DFT results

noncrystalline SiO2 surface with 4.1 OH per 100 Å², etch step (*O)3SiF + MeOH(g) → (*O)2SiF(OCH3) + *OH (MeOH breaking the Si-O back bond), at the Si atom initially bonded to one F (1.58 Å) and three O (1.60, 1.61, 1.63 Å), 1.63 Å bond cleaved, 1.45 nm² surface cell / HSE06-D3(BJ)//r2SCAN+rVV10 (remark: not checked against measurements; one patch of a glass that a learned potential made; one site of one small amorphous model; the reference surface relaxed to a lower form; the surface is metastable, as it has a lower form) / adsorption energy before reaction (negative if bound) -0.61 eV / reaction energy (from the separated reactants to the product) -1.12 eV